PET-OMat-S (machine-learned potential) gives tetragonal MgMnRu4Ga2 (P4/mmm) (ordered, space group P4/mmm, 67% unlike pairs) a cell volume per atom of 13.9 Å3/atom.